Simulation summary

## RbSr(CO3)F (P-6m2, hexagonal)
r2SCAN meta-GGA results
remark: signs depend on the cell's orientation
linear electrooptic coefficient r22 (ionic term): -1.89 pm/V

## Ca5(BO3)3F (Cm, monoclinic)
r2SCAN meta-GGA results
remark: signs depend on the cell's orientation
linear electrooptic coefficient r13 (ionic term): 0.75 pm/V
linear electrooptic coefficient r11 (ionic term): 0.88 pm/V
linear electrooptic coefficient r33 (ionic term): 0.70 pm/V
linear electrooptic coefficient r51 (ionic term): 0.29 pm/V
linear electrooptic coefficient r31 (ionic term): 0.52 pm/V
linear electrooptic coefficient r42 (ionic term): 0.82 pm/V

## La6Al2SiS14 (P3, trigonal)
r2SCAN meta-GGA results
remark: signs depend on the cell's orientation
linear electrooptic coefficient r33 (ionic term): -1.31 pm/V
linear electrooptic coefficient r11 (ionic term): -0.30 pm/V
linear electrooptic coefficient r22 (ionic term): -0.15 pm/V
linear electrooptic coefficient r13 (ionic term): 0.05 pm/V
linear electrooptic coefficient r41 (ionic term): 0.05 pm/V
linear electrooptic coefficient r51 (ionic term): 0.11 pm/V

## CaYAl3O7 (P21, monoclinic)
r2SCAN meta-GGA results
remark: signs depend on the cell's orientation
linear electrooptic coefficient r63 (ionic term): -0.64 pm/V
linear electrooptic coefficient r32 (ionic term): -0.67 pm/V
linear electrooptic coefficient r52 (ionic term): -0.44 pm/V
linear electrooptic coefficient r22 (ionic term): -0.25 pm/V
linear electrooptic coefficient r41 (ionic term): -0.07 pm/V
linear electrooptic coefficient r43 (ionic term): 0.15 pm/V

## AlAsS4 (I222, orthorhombic)
r2SCAN and r2SCAN+rVV10 results
remark: signs depend on the cell's orientation
linear electrooptic coefficient r41 (ionic term): -0.13 pm/V
linear electrooptic coefficient r52 (ionic term): -0.39 pm/V
linear electrooptic coefficient r63 (ionic term): -0.10 pm/V

## ZnBe2S3 (Fdd2, orthorhombic)
r2SCAN meta-GGA results
remark: signs depend on the cell's orientation
linear electrooptic coefficient r13 (ionic term): -0.21 pm/V
linear electrooptic coefficient r23 (ionic term): 0.23 pm/V
linear electrooptic coefficient r42 (ionic term): 0.27 pm/V
linear electrooptic coefficient r51 (ionic term): -0.32 pm/V
linear electrooptic coefficient r33 (ionic term): -0.04 pm/V

## ordered Cd0.2Zn0.8Te0.8Se0.2 (Imm2, orthorhombic)
r2SCAN and r2SCAN+rVV10 results
remark: signs depend on the cell's orientation
linear electrooptic coefficient r51 (ionic term): 0.22 pm/V
linear electrooptic coefficient r13 (ionic term): 0.21 pm/V
linear electrooptic coefficient r42 (ionic term): -0.33 pm/V
linear electrooptic coefficient r23 (ionic term): -0.20 pm/V
linear electrooptic coefficient r33 (ionic term): 0.02 pm/V

## GeSbF5 (P1, triclinic)
r2SCAN and r2SCAN+rVV10 results
remark: signs depend on the cell's orientation
linear electrooptic coefficient r42 (ionic term): -6.10 pm/V
linear electrooptic coefficient r51 (ionic term): -5.38 pm/V
linear electrooptic coefficient r33 (ionic term): -4.99 pm/V
linear electrooptic coefficient r12 (ionic term): -3.45 pm/V
linear electrooptic coefficient r31 (ionic term): -2.65 pm/V
linear electrooptic coefficient r62 (ionic term): 2.25 pm/V